Calculated properties

Calculations on the (110) facet of Cu₄Mg₅Pd (P4/mmm, tetragonal) (film thickness 8.8 Å) with PBEsol yield an electron work function of 3.8 eV.